With DFT-PBEsol, we obtain for RhCu (No. 141) an elastic constant C13 of 187.9 GPa, an elastic constant C33 of 320.6 GPa, an elastic constant C44 of 116.7 GPa, a Drude plasma energy (mean over directions) of 4.178 eV, a Drude plasma energy (in the basal plane) of 4.522 eV and a Drude plasma energy (along c) of 3.388 eV.
Calculations on Sc6In3PN2 (C2/m) with DFT-PBEsol yield a density of states within about 0.4 eV of the Fermi level of 0.461 states/eV per atom, a shear modulus (Hill average) of 56.37 GPa, a Young's modulus (Hill average) of 140.7 GPa, a highest zone-centre vibration of the computed cell of 455.6 cm⁻¹, an energy of mixing from Sc2InN and Sc2InP in the R-3m structure of 29.05 meV/atom and a Poisson's ratio (Hill average) of 0.248.
Calculations on BeZn$_3$Te$_4$ (No. 215) with DFT-PBEsol yield a volume of 26 Å³/atom.
Calculations on TiMo$_3$ (No. 123) with DFT-PBEsol yield a formation energy of -0.1 eV/atom.
With DFT-HSE06, we obtain for In$_3$GaP$_3$As (No. 6) (-0.75% biaxial strain in the (001) plane) a lattice constant a of 5.801 Å, a lattice constant b of 4.092 Å, a lattice constant c of 8.317 Å, a density of 4.896 g/cm³, a mean distance to the nearest neighbour of 2.470 Å and a shortest distance from In to its first shell of neighbours of 2.532 Å.
With v2-sregTM, we obtain for SnGe2C (R3m) (-1% biaxial strain in the (0001) plane) a density of states within about 0.2 eV of the Fermi level of 0.064 states/eV per atom.
Calculations on Pb$_2$CoZnO$_2$Se$_2$ (No. 156) with DFT-r2SCAN (remark: not the ground state) yield a lowest optical phonon at the zone centre (negative if imaginary) of 31.46 cm⁻¹.
Calculations on NbCu2Pt (P4/mmm) with DFT-HSE06 yield a density of states within about 0.2 eV of the Fermi level of 0.755 states/eV per atom and a mean Fermi velocity of 4.619 10⁵ m/s.